A Ga atom (bonded to 4 O; 2.50 Å from the defect) at an O vacancy (charge 0; the missing O was bonded to 1 In and 2 Ga; nearest metals Ga at 1.5 Å, In at 1.7 Å, Ga at 2.5 Å, Zn at 3.3 Å and In at 3.4 Å) in amorphous InGaZnO4 of low density (5.53 g/cm³) was studied in r²SCAN (remark: not checked against measurements; a learned potential made the glass; with the core hole its sign may differ), where its initial-state contribution to the Ga 1s binding energy shift from the average over Ga atoms in the defect-free film equals 0.12 eV and its ΔE_B(Ga 1s, initial state) with respect to the same site in the defect-free cell equals 0.49 eV.
Within r²SCAN, a Ga atom (bonded to 5 O; to 6 O without the defect; 2.47 Å from the defect) at interstitial H (charge -1; as a hydroxyl; nearest metals Ga at 2.5 Å, In at 2.5 Å, Ga at 2.5 Å, Ga at 2.8 Å and In at 2.9 Å) in non-crystalline In-Ga oxide of metal composition In:Ga = 1:5 (remark: not checked against measurements; a learned potential made the glass; metals trap two of the electrons, and in HSE06 such forms are almost never as stable as charge +1; without the cell's charged background, about 0.2 eV higher per unit of positive charge; with the core hole its sign may differ) is found to have an initial-state contribution to the Ga 1s binding energy shift from the average over Ga atoms in the defect-free film of -0.20 eV and a ΔE_B(Ga 1s, initial state) with respect to the same site in the defect-free cell of 0.03 eV.
Within r²SCAN, a Ga atom (bonded to 5 O; 2.99 Å from the defect) at interstitial H (charge +1; as a hydroxyl; nearest metals Ga at 2.2 Å, Ga at 2.3 Å, Ga at 2.6 Å, Ga at 2.9 Å and Ga at 2.9 Å) in amorphous Ga₂O₃ (remark: not checked against measurements; a learned potential made the glass; includes a lasting rearrangement of the glass; without the cell's charged background, about 0.2 eV higher per unit of positive charge; with the core hole its sign may differ) is found to have an initial-state contribution to the Ga 1s binding energy shift from the average over Ga atoms in the defect-free film of 0.04 eV and a ΔE_B(Ga 1s, initial state) with respect to the same site in the defect-free cell of -0.26 eV.
A Ga atom (with a share of the trapped electrons; neighbours O at 1.84, 1.89 and 1.96 Å; nearest metal Zn at 2.35 Å; 3.86 Å from the defect) at interstitial H (charge -1; as a hydroxyl; nearest metals Zn at 2.4 Å, Zn at 2.4 Å, Zn at 2.4 Å, Ga at 2.9 Å and Zn at 2.9 Å) in non-crystalline Ga-Zn oxide of metal composition Ga:Zn = 1:5 was studied in r²SCAN (remark: not checked against measurements; a learned potential made the glass; metals trap two of the electrons, and in HSE06 such forms are almost never as stable as charge +1; without the cell's charged background, about 0.2 eV higher per unit of positive charge; with the core hole its sign may differ), where its initial-state contribution to the Ga 1s binding energy shift from the average over Ga atoms in the defect-free film equals -0.35 eV and its ΔE_B(Ga 1s, initial state) with respect to the same site in the defect-free cell equals -0.89 eV.
Within r²SCAN, a Ga atom (bonded to 5 O; 3.69 Å from the defect) at interstitial H (charge +1; as a hydroxyl; nearest metals Ga at 2.4 Å, Ga at 2.6 Å, In at 2.6 Å, Ga at 2.8 Å and Ga at 2.9 Å) in amorphous In-Ga-Zn oxide (In:Ga:Zn = 1:4:1) (remark: not checked against measurements; a learned potential made the glass; includes a lasting rearrangement of the glass; without the cell's charged background, about 0.2 eV higher per unit of positive charge; with the core hole its sign may differ) is found to have an initial-state contribution to the Ga 1s binding energy shift from the average over Ga atoms in the defect-free film of 0.01 eV and a ΔE_B(Ga 1s, initial state) with respect to the same site in the defect-free cell of 0.06 eV.
A Ga atom (neighbours O at 1.87, 1.94 and 1.94 Å; H at 1.59 Å; nearest metal Zn at 2.81 Å; 1.59 Å from the defect) at interstitial H (charge -1; as H on metal; nearest metals Ga at 1.6 Å, Ga at 2.3 Å, Zn at 2.6 Å, Zn at 3.1 Å and Zn at 3.3 Å) in amorphous 1:3:6 indium-gallium-zinc oxide was studied in r²SCAN (remark: not checked against measurements; a learned potential made the glass; usually not the lowest form at this charge; without the cell's charged background, about 0.2 eV higher per unit of positive charge; with the core hole its sign may differ), where its initial-state contribution to the Ga 1s binding energy shift from the average over Ga atoms in the defect-free film equals 0.01 eV and its ΔE_B(Ga 1s, initial state) with respect to the same site in the defect-free cell equals -0.06 eV.
A Ga atom (with a share of the trapped electrons; neighbours O at 1.84, 1.89 and 2.01 Å; nearest metal Ga at 2.42 Å; 2.49 Å from the defect) at an O vacancy holding one H (charge -1; as H on metal; the missing O was bonded to 3 Ga; nearest metals Ga at 1.8 Å, Ga at 2.4 Å, Ga at 2.5 Å, Ga at 2.6 Å and Zn at 3.0 Å) in amorphous Ga-Zn oxide (Ga:Zn = 2:1) was studied in r²SCAN (remark: not checked against measurements; a learned potential made the glass; metals trap two of the electrons, and in HSE06 such forms are almost never as stable as charge +1; without the cell's charged background, about 0.2 eV higher per unit of positive charge; with the core hole its sign may differ), where its initial-state contribution to the Ga 1s binding energy shift from the average over Ga atoms in the defect-free film equals -0.11 eV and its ΔE_B(Ga 1s, initial state) with respect to the same site in the defect-free cell equals -0.10 eV.